Simulation summary

[r2SCAN meta-GGA] RbW31 (Fm-3m), nonmagnetic calculation: density = 18.61 g/cm³, cohesive energy = 7.43 eV/atom, states at Fermi level = 0.584 per eV per atom
[r2SCAN meta-GGA] K2CuP4O12 (P2_1/c): density = 2.51 g/cm³, energy above competing phases = 33 meV/atom, cohesive energy = 5.00 eV/atom [expt.: K2CuP4O12 (Cc): density = 2.91 g/cm³ (single crystal, X-ray diffraction)]
[r2SCAN+rVV10] CaNb4O8 (Cm): density = 5.65 g/cm³, energy above competing phases = -9 meV/atom, cohesive energy = 6.93 eV/atom, states at Fermi level = 0.21 per eV per atom
[optB86b-vdW] TiTaSe4 (P2/m): density = 6.93 g/cm³, energy above competing phases = 1 meV/atom, states at Fermi level = 0.42 per eV per atom